[r2SCAN-L] Ti5NbCN5 [P3m1], neutral C-on-N antisite (site 5 of 5), 48-atom cell, from the pure elements (remark: doubtful: it includes the strain energy of another functional's geometry): formation energy = 1.45 eV